Calculated properties

- WRe2Al (Fm-3m): DFT-r2SCAN spin polarisation of the current, negative for the minority spin 0.00 %, lowest plasma frequency of any direction 5.48 eV, highest plasma frequency of any direction 5.48 eV, resistivity times mean free path 10.4 10⁻¹⁶ Ω m², resistivity times mean free path, along the best axis 10.4 10⁻¹⁶ Ω m², resistivity times mean free path, along the worst axis 10.4 10⁻¹⁶ Ω m²
- rock-salt NbC: DFT-r2SCAN spin polarisation of the current, negative for the minority spin 0.00 %, lowest plasma frequency of any direction 7.71 eV, highest plasma frequency of any direction 7.71 eV, resistivity times mean free path 7.1 10⁻¹⁶ Ω m², resistivity times mean free path, along the best axis 7.1 10⁻¹⁶ Ω m², resistivity times mean free path, along the worst axis 7.1 10⁻¹⁶ Ω m²
- MgCu3 (Pm-3m, No. 221): DFT-r2SCAN spin polarisation of the current, negative for the minority spin 0.00 %, lowest plasma frequency of any direction 8.75 eV, highest plasma frequency of any direction 8.75 eV, resistivity times mean free path 7.3 10⁻¹⁶ Ω m², resistivity times mean free path, along the best axis 7.3 10⁻¹⁶ Ω m², resistivity times mean free path, along the worst axis 7.3 10⁻¹⁶ Ω m²
- Y2ScS3 (P6_3/mmc, No. 194): DFT-r2SCAN spin polarisation of the current, negative for the minority spin 0.00 %, lowest plasma frequency of any direction 3.86 eV, highest plasma frequency of any direction 4.42 eV, resistivity times mean free path 16.3 10⁻¹⁶ Ω m², resistivity times mean free path, along the best axis 13.7 10⁻¹⁶ Ω m², resistivity times mean free path, along the worst axis 18.0 10⁻¹⁶ Ω m²